Computed values

gas-phase formation of ZrBrCl3 and BBr2Cl from ZrCl4 and BBr3 via ligand exchange by transition-state theory with Eckart tunneling on PW6B95-D3(BJ)//ωB97X-D3(BJ) (remark: not checked against measurements) -> log10 of the rate constant in cm³ molecule⁻¹ s⁻¹ (100 °C, high-pressure limit) -15.9, log10 of the rate constant in cm³ molecule⁻¹ s⁻¹ (200 °C, high-pressure limit) -15.7, log10 of the rate constant in cm³ molecule⁻¹ s⁻¹ (300 °C, high-pressure limit) -15.5, log10 of the rate constant in cm³ molecule⁻¹ s⁻¹ (400 °C, high-pressure limit) -15.4
nickel interstitial in amorphous Zr2Al2O7, charge 0, mean over cells' lowest sites by DFT (r2SCAN) (remark: a learned potential made the glass; charge or spin leaves the guest in some cells) -> Bader charge of Ni 0.49 e, net spin moment 1 μB